Simulation summary

Crystal	Space group	System	Theory	Result
Hf2TiN3	P63/mmc	-	r2SCAN	shear modulus 157.1 GPa; Young's modulus 394 GPa
B2 TiOs	Pm-3m	(111) surface	r2SCAN	surface energy 3.54 J/m2
Ti10FeSb5	I422	-	r2SCAN	net moment 0.00 μB/atom
Si2BP	I-42d	(110)-oriented surface	r2SCAN+rVV10	surface energy 2.07 J/m2